| crystal | symmetry | method | remark | result |
|---|---|---|---|---|
| Ca2MnTaO6 | P21/m | r2SCAN | - | largest atomic moment 3.30 μB; magnetisation 0.00 T; lead of parallel spins over the best other order -5 meV per magnetic atom |
| triclinic Gd3CuO6 | P-1, no. 2 | r2SCAN | - | largest atomic moment 6.85 μB; magnetisation 0.00 T; lead of parallel spins over the best other order -4 meV per magnetic atom |
| orthorhombic Hf2Zr2Co2In5 | Pbam, no. 55 | r2SCAN | - | largest atomic moment 1.31 μB; magnetisation 0.00 T; size of the spin polarisation at Fermi level 0.00 %; lead of parallel spins over the best other order -70.8 meV per magnetic atom |
| triclinic Ba17Cr12RhS36 | P1, no. 1 | HSE06 | the magnetic order is undecided | largest atomic moment 2.91 μB; magnetisation 0.08 T; lead of parallel spins over the best other order -17 meV per magnetic atom |